First-principles data

Compound	Case	Method	Result
CoCl/Si-terminated CoSi$_{2}$(111) with an Co precoverage of 5.4 nm⁻²	1.12 nm² of surface per periodic cell	rev-vdW-DF2	shortest cobalt-cobalt bond from adsorbate to surface 2.41 Å; smallest bond length between Co of the adsorbate and Si of the surface 2.51 Å; smallest bond length between Cl of the adsorbate and Co of the surface 2.33 Å; r(Co–Cl) within the adsorbate 2.20 Å
Co(CH3N(CH2)CH2CH2N(CH3)CH3) adsorbed on Al/Co-terminated CoAl(110) precovered with 4.4 AlCl per nm²	0.91 nm² cell	rev-vdW-DF2	shortest cobalt-cobalt bond from adsorbate to surface 2.39 Å; smallest bond length between Co of the adsorbate and Al of the surface 2.69 Å; r(Co–C) within the adsorbate 1.93 Å; longest Co-N bond length in the adsorbate 2.21 Å; longest C-N bond length in the adsorbate 1.48 Å; adsorbate C–C bond length 1.51 Å